Calculated properties

Si absorbed interstitially beneath the Al-terminated (110) surface of γ-phase TiAl, indices of the four-atom cell, 1.5 Si atoms/nm², most stable site up to 2.15 Å deep
functional: rev-vdW-DF2
remark: this method missed its lab check on pure metals; a whole plane shifted sideways, so it may depend on the slab's size; metastable, as a structure with a displaced host atom lies over 1 eV lower; reference state: metastable, as a structure with a displaced host atom lies lower
energy relative to adsorbed Si: 1.89 eV